At the rev-vdW-DF2 level, BiSbSeTe2 (space group R3m) shows a length of lattice vector a of 4.282 Å and a cell length c of 30.24 Å.
According to BLYP, Ga substituting for Zn (site 2 of 3) in Mg2Zn3O5 (space group R3m) (1 in 9) has a calculated max. energy gap near E_F of 1.153 eV and a calculated gap between the highest occupied and lowest unoccupied levels of 0.000 eV. Experiment gives Zn0.6Mg0.4O (alloy, wurtzite, P63mc) an optical gap of 4.35 eV (film, 298 K, approximate, excitonic absorption edge, barrier layers, optical transmittance).
According to r²SCAN+D3(BJ), Se substituting for Sb (next to 3 Al and 1 Ga) in Ga3AlAsSb3 (space group P3m1) (16.7% Se) has a density of states within about 0.4 eV of the Fermi energy of 0.128 states/eV per atom.
At the r²SCAN+rVV10 level, orthorhombic NiRu₅ (100) (space group Pmn2₁, #31) (6.8 Å film) (remark: doubtful: it includes the strain energy of another functional's geometry) shows an E_surf of 3.6 J/m^2.